amorphous Si3N4 surface with 4.3 NH2 and 4.3 NH groups per nm², surface N atom (bonded to H and Si, and to Si of the adsorbate; 0.2 Å below the adsorbate-free surface's top heavy atom) beside reacted SiF4 (split into F3Si (on N) and F (on Si)), adsorbate coverage of 0.86 per nm² by PBEsol ΔSCF on r2SCAN+rVV10 geometries (remark: its lab check passed, but had no case like this; one small patch, and a learned potential made the glass; the surface is metastable, as it has a lower form; other products may be lower) => core-level N 1s binding energy (from the vacuum level of the adsorbate-free surface, calibrated to one measured line) 402.33 eV, core-level N 1s binding-energy shift (relative to the substrate's own line) 1.16 eV